{"compound": "TaMoS₂Se₂", "space_group": "P6̄m2", "system": "biaxially strained by +2.4% in the (0001) plane", "method": "LDA", "volume [A^3/atom]": 19.6}
{"compound": "KScTi₂O₆", "space_group": "P4/mmm", "method": "r2SCAN", "remark": "doubtful", "me* [m_0]": 0.62}
{"compound": "VWSe₄", "system": "two-dimensional (2D) nanosheet", "method": "PBEsol", "vacuum work function [eV]": 5.38}
{"compound": "GaAl₃N₄", "space_group": "Cm", "method": "SCAN", "directionally averaged hole effective mass (harmonic mean) [m_0]": 0.651}
{"compound": "ScLuO₃", "space_group": "C2/m", "method": "MACE-MPA-0+D3(BJ) (machine-learned potential)", "formation enthalpy [eV atom⁻¹]": -3.78}
{"compound": "Ga₃AlAs₄", "space_group": "Pm", "system": "(001) plane strained biaxially by +2%, remaining dimensions unchanged", "method": "PET-MAD-S 1.6 (machine-learned potential)", "strain energy [meV per atom]": 9.166, "⟨σ∥⟩ (tension positive) [GPa]": 3.085}
{"compound": "Chevrel phase Mo₆InS₈", "method": "GFN1-xTB (tight binding)", "volume [A^3/atom]": 18.0}
{"compound": "NbV2WSi8", "space_group": "Pmmm", "system": "at 2 GPa", "method": "PBE", "volume [A^3/atom]": 13.4}